* a-SiO₂ (4.1 OH/nm²), reaction O-[C5H15N2Si]* + MoO2Cl2 → O-MoOCl2(O[C5H15N2Si])* at a full inhibitor layer of tris(dimethylamino)(methyl)silane (bound by SiMe(NMe2)3 + H* → SiC5H15N2* + C2H7N; 1.4 per nm²), at a gas pressure of 10 Pa, in a 1.45 nm² simulation cell: transition-state theory on rev-vdW-DF2//r2SCAN+rVV10 (remark: not checked against measurements; a higher saddle may lie on the way; an unconfirmed saddle; one patch of a glass that a learned potential made; other bonds change too; the product can fall back, so it assumes a further step that takes 1 s; the slab has a lower form; with estimated vibrations) log10(r_net / s⁻¹) per site at 250 °C, competing reactions neglected -7.3, log10(r_net / s⁻¹) per site at 400 °C, competing reactions neglected -8.9, log10(r_net / s⁻¹) per site at 550 °C, competing reactions neglected -9.9
* amorphous Si₃N₄ surface with 4.3 NH₂ nm⁻² and 4.3 NH nm⁻², reaction C2F3O2* + H2 → CF3COOH + H* at a full inhibitor layer of CF3COOH (bound by CF3COOH + NH2* → C2O2F3* + NH3; 3.4 per nm²), at a gas pressure of 10 Pa, in a 1.16 nm² simulation cell: transition-state theory on r2SCAN+rVV10 (remark: this method missed its lab check on layers' densities and losses; its edge-sharing tetrahedra may be unusually reactive; one patch of a glass that a learned potential made; the loss may only thin the layer; the slab has a lower form) log10(r_net / s⁻¹) per site at 150 °C, competing reactions neglected -20.8, log10(r_net / s⁻¹) per site at 250 °C, competing reactions neglected -16.3, log10(r_net / s⁻¹) per site at 350 °C, competing reactions neglected -13.3, log10(r_net / s⁻¹) per site at 450 °C, competing reactions neglected -11.2